Simulation summary

Q: What does HSE06 give for orthorhombic K2MgTe2 (space group No. 72)?
A: The theoretical smallest valence-to-conduction band separation at the same k-point is 3.33 eV and the theoretical band gap with SOC is 3.07 eV.

Q: What does r²SCAN give for rhombohedral NaCaTa2O6 (space group No. 155)?
A: The magnetic moment is 0.00 Bohr magnetons per atom.

Task: estimate the Boltzmann equation in r2SCAN+U result for rhombohedral CaNi(CO3)2 (space group No. 148).
Answer: proportion of κ_lat due to intermode phonon tunnelling at 300 K (Boltzmann transport, r²SCAN+U) 5.08 % and average frequency-normalised phonon broadening at 300 K from r2SCAN+U Boltzmann transport calculations 1.72 %

Q: What does an independent-particle absorption spectrum (r2SCAN+U, shifted to HSE06's gap) give for trigonal BaSrFe4O8 (space group No. 162) (gap: HSE06, wavelength: 589, thickness: 200)?
A: The theoretical energy of the absorption threshold above the fundamental gap is 0.01 eV, the index of refraction n for 589 nm light is 2.01 and the Δn(589 nm) is 0.031.

Task: estimate the PBEsol result for AlSiCN (space group P3m1) (temperature: 300).
Answer: PBEsol phonon thermal conductivity in the c direction at 300 K from the Boltzmann transport equation 218.40 W m⁻¹ K⁻¹

Q: What does r2SCANh give for BiGaO3 (space group R3c)?
A: The average volume per atom is 12.1 Å3/atom.

Q: What does a model fitted to full electron-phonon transport (PBEsol, on bands fitted to HSE06's, with spin-orbit coupling) give for wurtzite BeO (space group P63mc)?
A: The peak directionally averaged thermoelectric power factor for holes, predicted by a model fit to full matrix elements is 38 μW/(cm K²).

Task: estimate the r²SCAN result for ruarsite (RuAsS) (space group P21/c).
Answer: theoretical Kane energy parameter of the lowest vertical band-to-band transition 0.43 eV